Computed values

## HfO2 (Pca21), Ti on Hf's site next to a vacancy of O, charge +1, spin 1/2, on the O site with 4 Hf at a mean 2.18 Å, about C1 symmetry, nucleus: O with 2 Hf at 2.03 to 2.09 Å and 1 Ti at 2.04 Å, 2.04 Å from the atom with the most spin
PBEsol on HSE06 geometries results
remark: the electron may be partly the host's own
¹⁷O isotropic hyperfine coupling constant: 1.88 MHz
¹⁷O dipolar hyperfine coupling T (A∥ = a_iso + 2T): -2.22 MHz
¹⁷O nuclear quadrupole coupling e²Qq/h: 1.28 MHz
net spin within the atom's Voronoi cell: 0.014 electrons